{"compound": "monoclinic HfO2", "space_group": "P21/c", "system": "Nb on Hf's site next to Zr on Hf's site, charge -1, spin 1, about C1 symmetry, nucleus: O with 1 Zr at 1.99 Å, 1 Hf at 2.07 Å and 1 Nb at 2.12 Å, 2.12 Å from the atom with the most spin", "method": "HSE", "isotropic ¹⁷O hyperfine coupling a [MHz]": 3.38, "axial ¹⁷O hyperfine coupling b (A∥ = a + 2b) [MHz]": -1.38, "quadrupole coupling eQVzz/h of ¹⁷O [MHz]": -1.35, "field-gradient asymmetry η": 0.46, "net spin on the atom (in its Voronoi cell) [electrons]": 0.072, "net s spin on the atom (in its PAW sphere) [electrons]": -0.001}
{"compound": "α-alumina", "system": "germanium-germanium pair (Ge(Al)–Ge(Al)), charge -1, spin 1/2, about C1 symmetry, nucleus: O with 3 Al at 1.85 to 1.98 Å and 1 Ge at 2.14 Å, 2.14 Å from the atom with the most spin", "method": "HSE", "remark": "this charge is never the stable one", "isotropic ¹⁷O hyperfine coupling a [MHz]": -41.9, "axial ¹⁷O hyperfine coupling b (A∥ = a + 2b) [MHz]": -8.20, "quadrupole coupling eQVzz/h of ¹⁷O [MHz]": 2.32, "field-gradient asymmetry η": 0.34, "net spin on the atom (in its Voronoi cell) [electrons]": 0.050, "net s spin on the atom (in its PAW sphere) [electrons]": 0.005}